H_i near the o-HfO$_2$(100)/a-SiO$_2$ interface, 2.8 Å into the amorphous SiO2 from interface 2, bonded to 1 O at charge +1, bonded to 1 Hf + 1 Si at charge -1 by HSE06 (remark: one site in one model; one charge is only metastable; its depth differs with its charge; this method missed its lab check) => thermodynamic transition level (+1/0) with respect to the valence band maximum of orthorhombic HfO$_2$ 6.28 eV, E$_{CBM}$(orthorhombic HfO$_2$) − ε(+1/0) -0.25 eV, +1/0 trap level above the valence band edge of amorphous SiO$_2$ 6.75 eV, thermodynamic transition level (+1/0), energy below the conduction band minimum of amorphous SiO$_2$ 0.73 eV